DFT results

In8NP7 (No. 115) by GFN1-xTB (tight binding) → bulk modulus B 67 GPa
Sr2AlNbO6 (I4/m) by r²SCAN (remark: doubtful) → bulk modulus B 185 GPa
Ti3Ru (No. 71) by HSE06 → bulk modulus B 165 GPa
GaAl2PAs2 (I-4m2) by PET-MAD-S 1.6 (machine-learned potential) → bulk modulus B 70 GPa